## MgCoAs (Pnma)
DFT (r2SCAN) results
N(E) within ~0.4 eV of EF: 0.571 states/eV per atom

## orthorhombic Hf4Bi5Sb3 (Fmm2, orthorhombic)
hybrid DFT (HSE06) results
remark: doubtful
N(E) within ~0.4 eV of EF: 0.298 states/eV per atom

## SrPbTi6O14 (Pm)
DFT (PBEsol) results
absorption edge at α = 10 μm⁻¹: 3.159 eV
reflectivity R(λ = 589 nm): 21.70 %
refractive index at a wavelength of 589 nm: 2.744
imaginary part of the refractive index at 589 nm: 0.000
refractive index at a wavelength of 193 nm: 2.319
imaginary part of the refractive index at 193 nm: 1.318

## cubic CaTl3 (Pm-3m, cubic), neutral missing thallium atom (VTl), 32-atom cell
DFT (r2SCAN) results
remark: doubtful
N(E) within ~0.4 eV of EF: 0.580 states/eV per atom